| crystal | system | method | remark | result |
|---|---|---|---|---|
| Fe on Ga's site with added H near the interface of amorphous SiO2 on amorphous InGaZnO4 | 2.6 Å into the amorphous InGaZnO4 from interface 1 | TASK | one site in one model; one charge is only metastable; the glass itself may hold the carrier; includes a wider rearrangement of the stack; not checked against measurements | Fermi level above the amorphous InGaZnO₄ VBM at which charge states +3 and +2 have equal formation energy -0.10 eV; Fermi level above the amorphous InGaZnO₄ VBM at which charge states +3 and +1 have equal formation energy -0.32 eV; Fermi level above the amorphous InGaZnO₄ VBM at which charge states +2 and +1 have equal formation energy -0.54 eV |
| O vacancy next to 2 substitutional N on 2 neighboring O sites, near the interface of amorphous Al₂O₃ on amorphous InGaZnO₄ | a-Al₂O₃ side of interface 1, d = 5.1 Å | DFT-r2SCAN | one site in one model; a metastable level in HSE06; the defect moves or rebonds away from this site; includes a wider rearrangement of the stack; an unsure charge correction; the same calculation in HSE06 missed its lab check | Fermi level above the amorphous InGaZnO₄ VBM at which charge states +5 and +4 have equal formation energy 1.51 eV |